Computed values

formula  symmetry  functional  result
Sr2ErReO6  No. 225  DFT-r2SCAN  EFG tensor eigenvalue V_zz for Sr 0.00 ×10²¹ V/m²; EFG tensor eigenvalue V_zz for Er 0.00 ×10²¹ V/m²; EFG tensor eigenvalue V_zz for Re 0.00 ×10²¹ V/m²; EFG tensor eigenvalue V_zz for O 1.29 ×10²¹ V/m²; EFG asymmetry (O) 0.00; O NQCC (absolute value) 0.796 MHz
Zn2(BO3)Cl  No. 167  DFT-r2SCAN  EFG tensor eigenvalue V_zz for Zn 3.42 ×10²¹ V/m²; EFG asymmetry (Zn) 0.00; Zn NQCC (absolute value) 10.1 MHz; maximum zinc nuclear quadrupole resonance (NQR) frequency 3.03 MHz; EFG tensor eigenvalue V_zz for B 2.54 ×10²¹ V/m²; EFG asymmetry (B) 0.00
K2ZnSiTe4  No. 121  r2SCAN+rVV10  EFG tensor eigenvalue V_zz for K 2.02 ×10²¹ V/m²; EFG asymmetry (K) 0.30; K NQCC (absolute value) 2.94 MHz; maximum potassium nuclear quadrupole resonance (NQR) frequency 1.49 MHz; EFG tensor eigenvalue V_zz for Zn -1.15 ×10²¹ V/m²; EFG asymmetry (Zn) 0.00
Li3BaTcN3  R-3  DFT-r2SCAN  EFG tensor eigenvalue V_zz for Li 0.118 ×10²¹ V/m²; EFG asymmetry (Li) 0.71; Li NQCC (absolute value) 0.114 MHz; maximum lithium nuclear quadrupole resonance (NQR) frequency 0.062 MHz; EFG tensor eigenvalue V_zz for Ba -15.3 ×10²¹ V/m²; EFG asymmetry (Ba) 0.00
TeSe2  No. 166  r2SCAN+rVV10  EFG tensor eigenvalue V_zz for Te 3.21 ×10²¹ V/m²; EFG asymmetry (Te) 0.00; EFG tensor eigenvalue V_zz for Se 2.33 ×10²¹ V/m²; EFG asymmetry (Se) 0.00
ScW2Mo8  No. 12  DFT-r2SCAN  EFG tensor eigenvalue V_zz for Sc -0.30 ×10²¹ V/m²; EFG asymmetry (Sc) 0.11; Sc NQCC (absolute value) 1.62 MHz; maximum scandium nuclear quadrupole resonance (NQR) frequency 0.346 MHz; EFG tensor eigenvalue V_zz for W 2.55 ×10²¹ V/m²; EFG asymmetry (W) 0.47
Cu3AsSe4  No. 31  DFT-r2SCAN  EFG tensor eigenvalue V_zz for As 0.59 ×10²¹ V/m²; EFG asymmetry (As) 0.65; As NQCC (absolute value) 4.44 MHz; maximum arsenic nuclear quadrupole resonance (NQR) frequency 2.37 MHz
HfZr2Ni3PdAs4  No. 6  DFT-r2SCAN  EFG tensor eigenvalue V_zz for Hf 14.4 ×10²¹ V/m²; EFG asymmetry (Hf) 0.88; Hf NQCC (absolute value) 1176 MHz; maximum hafnium nuclear quadrupole resonance (NQR) frequency 231 MHz